Simulation summary

L12 Ni3Fe [Pm-3m] by GGA-PBEsol -> magnetization M 1.2 μB per atom [measured: saturation moment per atom 1.2 μB (Cu3Au type, 0 K, ordered state)]
tetragonal perovskite O3PbV, +1.5% biaxial strain in the (001) plane by GGA-PBEsol -> magnetization M 0.0 μB per atom
Mn2Sb [P4/nmm], spins ferromagnetic by GGA-PBE -> magnetization M 1.7 μB per atom [measured: Mn2Sb (tetragonal, P4/nmm): saturation moment per atom 0.627 μB]
CaFe2O6Si [Cc] by r²SCAN -> magnetization M 0.0 μB per atom
CoCu2Sn [P4/mmm] by revTPSS -> magnetization M 0.1 μB per atom
rock salt NiO, on the lattice of MnO by GGA-PBEsol -> magnetization M 0.9 μB per atom
Sr2MnPtO6 [P4/mmm] by DFT-LDA -> magnetization M 0.3 μB per atom
BiCrMoSb3 [Pm] by r²SCAN -> magnetization M 0.8 μB per atom
Mn3Se2 [P4mm] by r²SCAN -> magnetization M 2.6 μB per atom
FeNiPbZn [P4mm], on the lattice of FeNiHgPb by GGA-PBEsol -> magnetization M 0.7 μB per atom
NVZr2 [P63/mmc], on the lattice of Zr2AlN by RPBE -> magnetization M 0.4 μB per atom
Re2S3Te [P3m1] by revPBE -> magnetization M 0.0 μB per atom
CoF4Li [P21/c], -2% uniaxial strain along [100] by r²SCAN (remark: not the ground state) -> magnetization M 0.7 μB per atom
MnBi2S4 [R-3m] by r2SCAN0 -> magnetization M 0.7 μB per atom
Fe2MnNi9 [P4/mmm] by GGA-PBE -> magnetization M 1.2 μB per atom
NiCoO2 [R-3m], on the lattice of PtCoO2 by DFT-LDA -> magnetization M 0.0 μB per atom
CaMn2O5Sr [Pmmm] by r2SCAN+rVV10 -> magnetization M 0.8 μB per atom
Hf6V8Fe8Si7 [Fm-3m] by GGA-PBE -> magnetization M 0.0 μB per atom
Ni3Pt [Cmmm] by PW91 -> magnetization M 0.5 μB per atom [measured: Ni0.75Pt0.25 (alloy): saturation moment per atom 0.44 μB]
Ca4Cr2O7 [Cmce] by r²SCAN -> magnetization M 0.0 μB per atom
BaNiF4 [Cmc21], +0.75% uniaxial strain along [100] by LAK -> magnetization M 0.3 μB per atom
Cr2N4TiZr [Pmm2] by GGA-PBE -> magnetization M 0.5 μB per atom
rutile O2V [P42/mnm], started as P21/c by MS2 -> magnetization M 0.3 μB per atom
Bi2AlFeO6 [R3], -1.5% uniaxial strain along [0001] by HSEsol (remark: not the ground state) -> magnetization M 0.5 μB per atom